{"formula": "AgCl6Cs2In double perovskite", "xc": "r²SCAN+rVV10", "mean phonon frequency (Cs) [cm-1]": 53, "mean phonon frequency (Ag) [cm-1]": 79, "mean phonon frequency (In) [cm-1]": 135, "mean phonon frequency (Cl) [cm-1]": 143}